formula & symmetry & system & theory & remark & result \\
\hline
ZnInNO(010) slab & Pmc2$_{1}$, #26 & 11.6 Å film & r2SCAN+D4 & - & CBM depth below vacuum 5.17 eV \\
CaRhAl$_{5}$ & P4/mmm, #123 & point defect Zr$_{Ca}$, 1 in 4 & PET-OMAD-S (machine-learned potential) & - & substitution energy E$_{sub}$ -1.34 eV \\
V$_{3}$C$_{2}$(0001) slab & R$\bar{3}$c, #167 & 6.8 Å film & PET-OMat-S (machine-learned potential) & - & surface formation energy 3.14 J m-2 \\
Zr$_{6}$RuIn(10$\bar{1}$0) slab & R$\bar{3}$, #148 & 7.0 Å film & GGA-PBEsol & - & surface formation energy 1.76 J m-2 \\
Pd2CuAs & Fm-3m & neutral Pd-on-As antisite, 32-atom cell & rev-vdW-DF2 & - & density of electronic states g(E) within roughly 0.4 eV on either side of the Fermi level 0.504 states/eV per atom \\
RuNiCu9Al & P3m1 & neutral Cu vacancy (next to 3 Al, 10 Cu and 1 Ru), 36-atom cell & r²SCAN & - & mean radial shift ⟨Δr⟩ of the defect's first neighbours (negative if inward) -0.056 Å; max. displacement of host atoms 0.276 Å \\
SrZnGa$_{2}$Sn(100) slab & Imm2, #44 & 8.9 Å film & r2SCAN+SOC & - & surface formation energy 0.63 J m-2 \\
Ca$_{2}$IrCuN & P4/mmm, #123 & point defect Sb$_{Ir}$, 1 in 6 & HISS & - & density of electronic states g(E) within roughly 0.4 eV on either side of the Fermi level 0.240 states/eV per atom \\
2H-barium nickelate & P6_3/mmc, No. 194 & - & mTASK & - & calculated largest spacing between adjacent energy levels near the Fermi level 2.041 eV; calculated energy gap between occupied and unoccupied states 2.041 eV \\
La$_{2}$In(001) slab & Pnma, #62 & 14.6 Å film & GGA-PBEsol & - & calculated energy band gap 0.00 eV \\
Y2NiF8 & C2/m & (110) surface, 11.0 Å film & PET-OMat-S (machine-learned potential) & - & surface formation energy 0.98 J m-2 \\
Mg$_{2}$TeO$_{5}$ & C2/c, #15 & neutral point defect Mg$_{Te}$, 48-atom cell & r2SCAN+D3(BJ) & doubtful & calculated largest spacing between adjacent energy levels near the Fermi level 1.998 eV \\